MoK$_{2}$OCl$_{5}$ (No. 62) by r2SCAN+U+rVV10 -> B/G ratio 1.87, speed of longitudinal sound waves 3.39 km/s, speed of sound (transverse waves) 1.90 km/s, Debye-averaged speed of sound 2.11 km/s, T$_{D}$ 217 K, minimum lattice thermal conductivity 0.48 W/m·K
V$_{2}$Mn$_{3}$Si$_{3}$O$_{12}$ (No. 2) by r2SCAN+U -> B/G ratio 2.57, speed of longitudinal sound waves 7.53 km/s, speed of sound (transverse waves) 3.81 km/s, Debye-averaged speed of sound 4.27 km/s, T$_{D}$ 583 K, minimum lattice thermal conductivity 1.8 W/m·K
phe-BeP$_{2}$N$_{4}$ by DFT-r2SCAN -> B/G ratio 1.59, speed of longitudinal sound waves 11.6 km/s, speed of sound (transverse waves) 6.77 km/s, Debye-averaged speed of sound 7.51 km/s, T$_{D}$ 1064 K, minimum lattice thermal conductivity 3.2 W/m·K
PdMo$_{2}$Ta$_{3}$ (No. 123) by DFT-r2SCAN (remark: metallic, and in good metals electrons carry most of the heat) -> B/G ratio 3.17, speed of longitudinal sound waves 4.82 km/s, speed of sound (transverse waves) 2.27 km/s, Debye-averaged speed of sound 2.56 km/s, T$_{D}$ 298 K, minimum lattice thermal conductivity 0.80 W/m·K
YBaSe$_{2}$F (No. 123) by r2SCAN+rVV10 -> B/G ratio 1.77, speed of longitudinal sound waves 4.66 km/s, speed of sound (transverse waves) 2.64 km/s, Debye-averaged speed of sound 2.94 km/s, T$_{D}$ 292 K, minimum lattice thermal conductivity 0.62 W/m·K
Ag$_{2}$Mg$_{7}$Sr$_{3}$ (No. 166) by DFT-r2SCAN (remark: metallic, and in good metals electrons carry most of the heat) -> B/G ratio 1.91, speed of longitudinal sound waves 4.12 km/s, speed of sound (transverse waves) 2.29 km/s, Debye-averaged speed of sound 2.55 km/s, T$_{D}$ 250 K, minimum lattice thermal conductivity 0.53 W/m·K
Ca3Y3ScSe8 (R-3m) by r2SCAN+rVV10 (remark: metallic, and in good metals electrons carry most of the heat) -> B/G ratio 1.55, speed of longitudinal sound waves 4.94 km/s, speed of sound (transverse waves) 2.91 km/s, Debye-averaged speed of sound 3.23 km/s, T$_{D}$ 326 K, minimum lattice thermal conductivity 0.69 W/m·K
Sc$_{6}$P$_{3}$TeS$_{2}$ (No. 12) by DFT-r2SCAN (remark: metallic, and in good metals electrons carry most of the heat) -> B/G ratio 1.45, speed of longitudinal sound waves 6.75 km/s, speed of sound (transverse waves) 4.05 km/s, Debye-averaged speed of sound 4.48 km/s, T$_{D}$ 494 K, minimum lattice thermal conductivity 1.1 W/m·K